Compound, Space group, System, Theory, Remark, ¹¹⁵In nuclear quadrupole coupling constant [MHz], Voronoi spin population of the atom [electrons]
bixbyite indium sesquioxide, Ia3̄, "Mn_In defect, charge 0, spin 2, on the In site with 6 O at a mean 2.19 Å, about C2 symmetry, nucleus: In with 6 O at 2.13 to 2.25 Å, 3.31 Å from the atom with the most spin, mean of 2 alike", PBEsol on HSE06 geometries, -, 106, 0.008
indium gallium zinc oxide, P2/m, "V_In defect, Ga and Zn ordered in rows, charge 0, spin 1/2, on the In site with 6 O at a mean 2.19 Å, about C1 symmetry, nucleus: In with 6 O at 2.08 to 2.39 Å, 3.13 Å from the atom with the most spin", DD-PBE0 on HSE06 geometries, the state is in doubt, 209, -0.001